Task: estimate the r2SCAN+U result for cesium hexafluoronickelate(IV) (Cs2NiF6) (space group Fm-3m).
Answer: energy of formation -2.4 eV/atom

Task: estimate the r2SCAN meta-GGA result for TiVC2 (space group R-3m).
Answer: energy of formation -0.8 eV/atom